Within r²SCAN, Zr$_6$O [P$\bar{3}$1m] is found to have a root-mean-square displacement of zirconium along the c axis at 298 K of 0.072 Å, an rms vibrational amplitude of zirconium in a direction perpendicular to c at 298 K of 0.075 Å, a root-mean-square displacement of oxygen along the c axis at 298 K of 0.075 Å and an rms vibrational amplitude of oxygen in a direction perpendicular to c at 298 K of 0.075 Å.
Within r²SCAN, CrAgTeF$_2$ [P4/mmm] is found to have a root-mean-square displacement of silver along the c axis at 298 K of 0.228 Å, an rms vibrational amplitude of silver in a direction perpendicular to c at 298 K of 0.104 Å, a root-mean-square displacement of chromium along the c axis at 298 K of 0.100 Å, an rms vibrational amplitude of chromium in a direction perpendicular to c at 298 K of 0.068 Å, a root-mean-square displacement of tellurium along the c axis at 298 K of 0.116 Å and an rms vibrational amplitude of tellurium in a direction perpendicular to c at 298 K of 0.105 Å.
Within r2SCAN+U, VZrO$_4$ [P2/c] is found to have a r.m.s. amplitude of vibration of oxygen parallel to the a axis at 298 K of 0.069 Å, an rms displacement of O along the b axis at 298 K of 0.069 Å and a root-mean-square displacement of oxygen along the c axis at 298 K of 0.070 Å.
Rb$_2$O$_2$H$_2$SeCl$_4$ [Cmc2$_1$] was studied in r²SCAN, where its r.m.s. amplitude of vibration of hydrogen parallel to the a axis at 298 K equals 0.344 Å, its rms displacement of H along the b axis at 298 K equals 0.317 Å, its root-mean-square displacement of hydrogen along the c axis at 298 K equals 0.280 Å, its r.m.s. amplitude of vibration of selenium parallel to the a axis at 298 K equals 0.145 Å, its rms displacement of Se along the b axis at 298 K equals 0.139 Å and its root-mean-square displacement of selenium along the c axis at 298 K equals 0.135 Å.
defect chalcopyrite zinc indium telluride was studied in r2SCAN+rVV10, where its root-mean-square displacement of zinc along the c axis at 298 K equals 0.134 Å, its rms vibrational amplitude of zinc in a direction perpendicular to c at 298 K equals 0.132 Å, its root-mean-square displacement of indium along the c axis at 298 K equals 0.123 Å, its rms vibrational amplitude of indium in a direction perpendicular to c at 298 K equals 0.126 Å, its root-mean-square displacement of tellurium along the c axis at 298 K equals 0.120 Å and its rms vibrational amplitude of tellurium in a direction perpendicular to c at 298 K equals 0.119 Å.
Within r²SCAN, SmMnSbO [P4/nmm] is found to have a root-mean-square displacement of oxygen along the c axis at 298 K of 0.099 Å and an rms vibrational amplitude of oxygen in a direction perpendicular to c at 298 K of 0.076 Å.
Within r²SCAN, La$_2$SiO$_5$ (lanthanum monosilicate) [C2/c] is found to have a r.m.s. amplitude of vibration of lanthanum parallel to the a axis at 298 K of 0.092 Å, an rms displacement of La along the b axis at 298 K of 0.085 Å, a root-mean-square displacement of lanthanum along the c axis at 298 K of 0.082 Å, a r.m.s. amplitude of vibration of silicon parallel to the a axis at 298 K of 0.080 Å, an rms displacement of Si along the b axis at 298 K of 0.082 Å and a root-mean-square displacement of silicon along the c axis at 298 K of 0.082 Å.
Within r²SCAN, Bi$_2$PrO$_4$Cl [P4/mmm] is found to have a root-mean-square displacement of praseodymium along the c axis at 298 K of 0.094 Å, an rms vibrational amplitude of praseodymium in a direction perpendicular to c at 298 K of 0.070 Å, a root-mean-square displacement of bismuth along the c axis at 298 K of 0.082 Å, an rms vibrational amplitude of bismuth in a direction perpendicular to c at 298 K of 0.080 Å, a root-mean-square displacement of oxygen along the c axis at 298 K of 0.100 Å and an rms vibrational amplitude of oxygen in a direction perpendicular to c at 298 K of 0.082 Å.